Zn₃N₂ [P3̄m1, no. 164]
functional: DFT (r2SCAN)
ρ: 6.834 g/cm^3
average nearest-neighbor distance: 2.081 Å
a: 3.334 Å
lattice constant c: 5.659 Å
mean first-shell distance at the Zn site: 2.180 Å
lab value: Zn3N2 (cubic, Ia-3): density 6.22 g/cm³ (298 K)

NbMo₃S₄Se₂Te₂ [P3m1, no. 156]
functional: rVV10
ρ: 5.979 g/cm^3
average nearest-neighbor distance: 2.573 Å
a: 3.374 Å
lattice constant c: 25.98 Å
mean Nb-site bond distance (CN = 6): 2.505 Å

HfPt₂Au [I4/mmm, no. 139]
functional: DFT (r2SCAN)
ρ: 19.09 g/cm^3
average nearest-neighbor distance: 2.863 Å
mean Pt–neighbor distance (12 nearest neighbors): 2.866 Å

HfTiNbZn [P4mm, no. 99]
functional: DFT-PBEsol
ρ: 9.276 g/cm^3
average nearest-neighbor distance: 2.790 Å
a: 3.309 Å
lattice constant c: 6.290 Å
mean Zn-site bond distance (CN = 14): 3.008 Å

CaPb2MoO6 [C2/m]
functional: hybrid DFT (HSE06)
ρ: 7.571 g/cm^3
average nearest-neighbor distance: 2.059 Å
a: 9.831 Å
cell length b: 5.768 Å
lattice constant c: 6.028 Å
interaxial angle β in the conventional cell: 123.9 degrees

Pb₃Ge₃S₂Se₂Te₂ [Cm, no. 8]
functional: DFT-PBEsol
ρ: 6.899 g/cm^3
average nearest-neighbor distance: 2.713 Å
a: 21.63 Å
cell length b: 4.152 Å
lattice constant c: 7.520 Å
interaxial angle β in the conventional cell: 110.2 degrees

VSiW [I4mm, no. 107]
functional: DFT (r2SCAN)
ρ: 10.56 g/cm^3
average nearest-neighbor distance: 2.624 Å
a: 3.184 Å
lattice constant c: 8.151 Å
mean Si-site bond distance (CN = 8): 2.634 Å

AgZn₂I₅ [P1, no. 1]
functional: DFT (r2SCAN)
ρ: 4.719 g/cm^3
average nearest-neighbor distance: 2.617 Å
a: 6.828 Å
cell length b: 7.160 Å
lattice constant c: 7.818 Å
mean Zn–neighbor distance (4 nearest neighbors): 2.635 Å